transition-state theory on rev-vdW-DF2 on r2SCAN+rVV10 geometries run on densified a-SiO₂, one Ne atom (remark: not checked against measurements; the glass is a bond-switching model; uncertain by an order of magnitude or more; a real film may be far more permeable) finished: dilute-gas permeability at 25 °C (log10 of the value in mol/(m s Pa), median of 5 cells) = -32.0, dilute-gas permeability at 200 °C (log10 of the value in mol/(m s Pa), median of 5 cells) = -25.4, dilute-gas permeability at 400 °C (log10 of the value in mol/(m s Pa), median of 5 cells) = -22.0, dilute-gas permeability at 900 °C (log10 of the value in mol/(m s Pa), median of 5 cells) = -18.5
transition-state theory on r2SCAN on r2SCAN+rVV10 geometries run on p-OSG (SiCOH) with 2 CH3 per 3 Si (cell composition Si₂₇C₁₈O₄₅H₅₄), one N2 molecule (remark: not checked against measurements; the glass is a bond-switching model; may be far too high, as there is hardly a barrier; uncertain by an order of magnitude or more; a real film may be far more permeable; in some cells a lower path may be missing, or the top is approximate, as no saddle converged, or what the saddle joins is unconfirmed) finished: dilute-gas permeability at 25 °C (log10 of the value in mol/(m s Pa), median of 5 cells) = -13.2, dilute-gas permeability at 200 °C (log10 of the value in mol/(m s Pa), median of 5 cells) = -13.0, dilute-gas permeability at 400 °C (log10 of the value in mol/(m s Pa), median of 5 cells) = -12.9